Within rev-vdW-DF2, CCHCCO adsorbed on Ru(10-11) (remark: this method missed its lab check) is found to have a formation energy referenced to gas-phase CH$_4$, H$_2$O and H$_2$ of 4.15 eV. Within LC-ωPBE-D3(BJ)/SMD//B3LYP-D4 with no outer waters, the aqueous equilibrium [Ru(H2O)6]³⁺ + C2H4O7P2⁴⁻ ⇌ [Ru(C2H5O7P2)(OH)(H2O)3]⁻ + 2 H2O (ligand, in any protonation state: 1-hydroxyethane-1,1-diphosphonate) (remark: the same calculation in ωB97M-V/SMD missed its lab check; the method's mean absolute error on like measurements is 8.8 log units) is found to have a log10 of the complex formation constant at 25 °C of 53.7. Within rev-vdW-DF2, the loss of one H atom from adsorbed CHCHCCHCHC to the Co(0001) surface, leaving CCHCHCCHC* and H* (remark: this method missed its lab check) is found to have a transition-state energy relative to the adsorbed reactant of 0.48 eV. an isolated pair of neutral Si and Sn atoms (lowest electronic state found, positive if the Sn end is positive) was studied in scalar-relativistic r²SCAN, where its dipole moment with the atoms 0.25 Å apart equals -2.17 D, its dipole moment with the atoms 0.3 Å apart equals -0.63 D, its dipole moment with the atoms 0.35 Å apart equals -1.33 D, its dipole moment with the atoms 0.4 Å apart equals -1.28 D, its dipole moment with the atoms 0.5 Å apart equals -1.52 D and its dipole moment with the atoms 0.6 Å apart equals -0.12 D. A surface Si atom (bonded to H and 2 Si, and to C of the adsorbate; 1.4 Å below the adsorbate-free surface's top heavy atom) beside reacted CF3COOH (inserted into a surface Si-Si bond) on Si(100)-(2×1) with one OH and one H coadsorbed on each dimer in a non-alternating arrangement along the row (coverage = 0.85/nm2) was studied in r²SCAN+rVV10 (remark: other products may be lower), where its bond length d(Si-H) equals 1.49 Å, its d$_{min}$(Si–Si) equals 2.34 Å, its longest Si–Si bond equals 2.36 Å and its substrate–adsorbate bond distance d(Si–C) equals 1.97 Å. Within LDA, polar orthorhombic (Pca21) ZrO$_2$ with Sn on 12.5% of the cation sites (zero stress, single Zr$_{28}$Sn$_4$O$_{64}$ SQS, homogeneous polarization switching via Pbcm, O ions crossing the cation planes) (remark: not checked against measurements) is found to have a polarization switching barrier of 128.4 meV per formula unit, an E$_{reversed}$ − E$_{initial}$ (dopants fixed in place) of 0.2 meV per formula unit and a switched charge density along c divided by two (P$_s$) of 69.5 μC/cm2. the second intermediate in the aqueous oxidation of the Si-Ge bond of Si(GeH3)(OH)2-GeH3 (a cluster model of SiGe) by H2O2 with F⁻ (3 further explicit waters, etchant at 1 mol/L, its parts already together, multistep oxidation; at this point: with the bond broken and a new group on the center) was studied in ωB97M-V/SMD//B3LYP-D4, where its IAO-derived charge of the silicon center equals 1.62 e, its partial charge on the leaving germanium from intrinsic atomic orbital analysis equals -0.38 e and its WBI(Si–F, new bond) equals 0.60. Within optB86b-vdW, a stack of α-In2Se3 (fourfold side down), α-In2Se3 (fourfold side up) and α-In2Se3 (fourfold side down) (bottom to top) in AbBcA BaCcB CaAbC stacking (sites lettered from the bottom, anions in capitals) (remark: not checked against measurements) is found to have a ΔV (electrostatic potential averaged over atomic sites, layer 2 − layer 1, counted from the bottom) of 36.7 mV and a ΔV (electrostatic potential averaged over atomic sites, layer 3 − layer 2, counted from the bottom) of -29.5 mV. Within LDA, AlN, layered hexagonal, buckling suppressed by constraint, Er dopant on 16.7% of cation sites (fully relaxed Al$_{40}$Er$_8$N$_{48}$ supercell, one special quasi-random structure) (remark: not checked against measurements) is found to have an energy above the wurtzite phase of 185.6 meV per formula unit. An O atom (bonded to 4 In; 3.10 Å from the defect) at an O vacancy (charge +2; the missing O was bonded to 4 In; nearest metals In at 2.5 Å, In at 2.6 Å, In at 2.6 Å, In at 2.8 Å and In at 3.3 Å) in amorphous In2O3 was studied in HSE06 on r²SCAN geometries (remark: such values missed their lab check; a learned potential made the glass), where its C_Q(¹⁷O) equals -2.03 MHz. Within r²SCAN+rVV10, Sb3 cluster on Cu(111) (minimum-energy surface-parallel geometry) is found to have a minimum Sb–Sb distance within the cluster of 2.96 Å, a shortest distance to a surface Cu atom of 2.56 Å, a net atomic charge summed over the cluster, Bader method of 0.24 e, a sum of the Hirshfeld spin moments of the cluster atoms of 0.0 μB and an E$_{adh}$, frozen free-cluster reference (positive = bound) of 5.94 eV. The reaction [C2H3O2]* + Ru(EtCp)2 → EtCp* + [C2H3O2]Ru(EtCp) (Ru(EtCp)2 = bis(ethylcyclopentadienyl)ruthenium) at a full inhibitor layer of acetic acid (bound by AcOH + OH* → C2H3O2* + H2O; 3.4 per nm²), less one molecule per cell, on amorphous SiO2 with 4.1 OH per nm² (1.45 nm² cell, gas at 10 Pa) was studied in transition-state theory on HSE06-D3(BJ)//r²SCAN+rVV10 (remark: not checked against measurements; from a constrained structure, not a true saddle; one patch of a glass that a learned potential made; the slab has a lower form; with estimated vibrations), where its log10 k$_{fwd}$ (k$_{fwd}$ in s⁻¹, adsorbed reactant) at 250 °C equals -21.4. Within r²SCAN+rVV10, vacancy-compensated Sc-doped Pca2₁ Hf$_{0.5}$Zr$_{0.5}$O$_2$, Sc on 12.5% of cation sites and vacancies on 3.12% of O sites ((111) film, 0% biaxial strain, Hf$_{14}$Zr$_{14}$Sc$_4$O$_{62}$ SQS cell, single domain, axis 1 = long axis, axis 3 ∥ P (fluorite reference)) is found to have a clamped-ion elastic constant C33 of 443 GPa. Within PBE0-D3(BJ)/SMD//B3LYP-D4, the Si-O bond-breaking step in wet etching of low-k SiCOH (modeled by the Si(OSiH$_3$)$_2$(CH$_3$)-OSiH$_3$ cluster) by aqueous H$_2$F$_3$⁻ (associative pathway, 3 additional explicit waters, etchant concentration 1 mol/L) (remark: this method missed its lab check; the change with temperature is unreliable) is found to have a log10 of the Eyring rate constant per bond (s⁻¹) at 80 °C and 1 M etchant of -0.2. A C atom (bonded to 4 C) of intact adsorbed tBuCOOH on OH-terminated amorphous HfO$_2$ (6.7 OH nm⁻²) (coverage = 0.84/nm2) was studied in r²SCAN on r²SCAN+rVV10 geometries (remark: one small patch, and a learned potential made the glass; at best metastable, as a reacted form is lower), where its Bader atomic charge q(C) in the electronic ground state equals 0.09 e, its Bader charge on C in the core-hole state, including the charge of the hole equals -1.02 e and its adsorbate Bader electron gain in the core-hole state (overstates charge transfer) equals 0.10. The 81 O atoms in amorphous indium-zinc oxide (1:3 In:Zn) (no defects, quench #2) was studied in LAK on r²SCAN geometries (remark: such values missed their lab check; a learned potential made the glass), where its site-averaged absolute value of C_Q for ¹⁷O (all O sites) equals 2.21 MHz, its mean absolute value of C_Q (e²qQ/h) for ¹⁷O at the 5 sites bound to 3 metal centres equals 3.84 MHz, its mean absolute value of C_Q (e²qQ/h) for ¹⁷O at the 67 sites bound to 4 metal centres equals 2.11 MHz and its mean absolute value of C_Q (e²qQ/h) for ¹⁷O at the 9 sites bound to 5 metal centres equals 2.06 MHz. Within r²SCAN-D4//ωB97X-D3(BJ), gaseous Ni(NMe2) (name: (dimethylamido)nickel) (remark: not checked against measurements; a ground state's spin is unsure) is found to have an electron affinity E(optimized neutral) − E(optimized anion) of 0.85 eV and a first VDE of the corresponding monoanion of 0.97 eV. Within HSE06 + Boltzmann transport with a constant mean free path, Ni$_7$Y$_3$B$_2$ (space group P6$_3$/mmc) (r2SCAN-optimized geometry) (remark: the same calculation in r2SCAN missed its lab check) is found to have an apparent Hall density at T = 295 K based on the magnitude of the average R$_H$ of 1.11 ×10²² cm⁻³ and a μ$_H$/λ at 295 K (mean free path λ in nm) of 2.74 cm²/(V s). The reaction Si-C + HF → Si-F + H-C of one molecule with one Si-C bond in amorphous SiBCN with 8 at.% H (Si$_{28}$B$_{24}$N$_{54}$C$_8$H$_{10}$ model) (at one 1.82 Å bond picked for a low transition state, with the attacked Si bonded to 3 N and 1 C, and the leaving C to 1 B and 2 Si at angles of 106° and 133° to the bond, with the molecule beside it, before it reacts) was studied in r²SCAN+rVV10 (remark: the glass is a bond-switching model; other bonds change too), where its net atomic charge on the attacked Si (Bader) equals 3.04 e, its Bader effective charge of the departing C atom equals -2.57 e, its net atomic charge of the molecule's F from Bader analysis equals -0.80 e and its transferred-H Bader charge equals 0.68 e. Within LAK + Boltzmann transport with a constant mean free path, Ga$_3$Hf$_2$ (space group Fdd2) (at the r2SCAN equilibrium geometry, lattice constants ordered c < a < b) (remark: the same calculation in r2SCAN missed its lab check) is found to have a weak-field ordinary Hall coefficient at 295 K with the magnetic field along the a axis of 2.97 ×10⁻¹⁰ m³/C, an ordinary low-field Hall coefficient R$_H$ for B ∥ b at 295 K (negative for electrons) of 0.932 ×10⁻¹⁰ m³/C, a normal Hall coefficient at 295 K in a weak magnetic field parallel to c (negative for n-type conduction) of 8.44 ×10⁻¹⁰ m³/C and an ordinary Hall coefficient R$_0$ in the weak-field limit at 295 K, averaged over directions (negative for electron-like carriers) of 4.11 ×10⁻¹⁰ m³/C. wurtzite Al$_{0.75}$Sc$_{0.25}$N with 2.08% Hf on the cation sublattice and 2.08% C on the anion sublattice (zero stress, one Al$_{35}$Sc$_{12}$HfCN$_{47}$ special quasirandom structure (SQS), single-domain) was studied in LDA (remark: the same calculation in r2SCAN+rVV10 missed its lab check), where its piezoelectric charge constant d33 equals 23.1 pm/V, its piezoelectric charge constant d31 equals -8.3 pm/V, its piezoelectric charge constant d15 equals -2.7 pm/V and its effective d33,f of a film clamped by its substrate, along c equals 12.57 pm/V. Within ωB97M-V//ωB97X-D3(BJ), gaseous B(CF3) (name: (trifluoromethyl)boron) is found to have a B 2s character of the orbital vacated on vertical ionization of 41 %, a B 2p character of the orbital vacated on vertical ionization of 36 %, a F 2p character of the orbital vacated on vertical ionization of 8 %, a C 2p character of the orbital vacated on vertical ionization of 5 %, a fraction of the vertically ionized orbital outside the occupied free-atom shells of 7 % and a r$_{rms}$ (ionized orbital, vertical ionization) of 1.4 Å. Within PBEsol ΔSCF on r²SCAN+rVV10 geometries, a surface Ni atom (bonded to 6 Al and 4 Ni, and to Ti of the adsorbate; 0.3 Å below the adsorbate-free surface's top heavy atom) beside intact adsorbed Ti(OMe)4 on NiAl(110) (clean surface) (coverage = 1.08/nm2) (remark: its lab check passed, but had no case like this) is found to have a Ni 2p3/2 core-electron binding energy (CEBE) from E$_F$ on a scale anchored to one measured line of 853.31 eV and a Ni 2p3/2 chemical shift referenced to the substrate's own Ni 2p3/2 line of 0.43 eV. Within DD-r²SCAN, interstitial Ta ($\mathrm{Ta_{i}}$) in 4H-carborundum (N↑ − N↓ equivalent to 1 μB at q = +4 and 0 μB at q = +3) (remark: the same atoms are lower as another defect; an unsure charge correction; such barriers missed their lab check, and real ones can be far lower) is found to have a classical hole-capture energy barrier from the crossing of the configuration-coordinate curves, initial charge +3 of 0.00 eV and a ΔE$_b$ for h⁺ capture (Marcus), initial charge state +3 of 0.00 eV. Lu-Nb co-doped m-HfO$_2$ (P21/c), 12.5 cat% Lu and 12.5 cat% Nb (fully relaxed Hf$_{24}$Lu$_4$Nb$_4$O$_{64}$ supercell, one special quasi-random structure) was studied in r²SCAN+rVV10, where its ⟨Z*⟩ of Lu equals 3.84 e, its ⟨Z*⟩ of Hf equals 5.20 e, its ⟨Z*⟩ of Nb equals 6.19 e and its ⟨Z*⟩ of O equals -2.58 e. The band of the symmetric Si-C stretch of CH3 bonded to Si (one mode per cell) at the reacting site after the step O-H* + SiMe3(NMe2) → O-SiMe3* + HNMe2 on hydroxylated MgO(111), with 13.1 bridging OH per nm² (0.9 nm² surface cell) was studied in PBEsol (remark: the product may have lower forms), where its average length of the bonds undergoing the stretching vibration equals 1.895 Å. An In atom (bonded to 6 O at 2.12 to 2.32 Å) in a-InGaZnO (In:Ga:Zn = 10:1:1) (no defects, quench #4) was studied in LAK on r²SCAN geometries (remark: such values missed their lab check, which had only other elements; a learned potential made the glass), where its ¹¹⁵In C_Q equals -93 MHz. Within r²SCAN+rVV10, initially adsorbate-free monoclinic ZrO$_2$($\bar{1}$11) after uptake of 5.3 HCl per nm² (1.33 nm² supercell) (remark: a rebuilt layer, which a real surface needn't reach; from a provisional projection) is found to have an average O-Zr back-bond ICOHP before surface modification (bonds that stay intact, surface O that receives 1 added H) of -4.59 eV and a post-modification mean ICOHP of surviving back bonds to Zr at surface O bonded to 1 added H of -3.27 eV. acetylacetone (enol) adsorbed on bare RuAl(110) (coverage 1.00 per nm², intact) was studied in r²SCAN+rVV10 (remark: this method missed its lab check), where its binding energy to the surface (negative if bound) equals -1.89 eV. The reaction N-[C3H7Cl2Si]* + Hf(NMe2)4 → N-Hf(NMe2)3* + [C3H7Cl2Si]NMe2 (Hf(NMe2)4 = tetrakis(dimethylamido)hafnium) at a full inhibitor layer of trichloro(propyl)silane (bound by Si(nPr)Cl3 + H* → SiC3H7Cl2* + HCl; 2.6 per nm²), less one molecule per cell, on non-crystalline Si$_3$N$_4$ with 4.3 surface NH$_2$ and 4.3 surface NH per square nanometer (surface cell area 1.16 nm²) was studied in HSE06-D3(BJ)//r²SCAN+rVV10 (remark: not checked against measurements; its edge-sharing tetrahedra may be unusually reactive; one patch of a glass that a learned potential made; the slab has a lower form), where its energy change of reaction from isolated reactants to adsorbed products equals -0.50 eV. the second transition state in the aqueous cleavage of the Ge-Si bond of Ge(OSiH3)2(SiH3)-SiH3 (a cluster model of SiGe under its native oxide) by F⁻ (3 further explicit waters, etchant at 1 mol/L, associative path; at this point: Ge-O forms and Ge-Si breaks) was studied in ωB97M-V/SMD//B3LYP-D4, where its WBI(Ge–Si_leaving) equals 0.20, its IAO-derived charge of the germanium center equals 1.27 e, its partial charge on the leaving silicon from intrinsic atomic orbital analysis equals -0.24 e and its Wiberg index of the developing Ge···O bond equals 0.05. the Si-terminated TiSi(210) slab with SiCl$_3$N(CH$_3$)$_2$ adsorbed (bulk axes b < c < a) was studied in r²SCAN+rVV10//rev-vdW-DF2 (remark: the same calculation in rev-vdW-DF2 missed its lab check), where its ΔE$_{ads}$ (negative for stable adsorption) equals -0.90 eV and its formation energy against CH$_4$(g), NH$_3$(g), SiH$_4$(g), HCl(g) and H$_2$(g) equals -1.91 eV.